| Crystal | Space group | System | Theory | Result |
|---|---|---|---|---|
| PbVO3 | P4mm | +2.25% biaxial strain in the (001) plane | PBEsol | largest spin moment on one atom 0.885 μB; energy relative to the unstrained cell 6.229 meV/atom; mean in-plane stress, positive in tension 2.991 GPa |
| CdMnZnS$_3$ | Imm2 | - | PBEsol | longest distance from Zn to its first shell of neighbours 2.339 Å |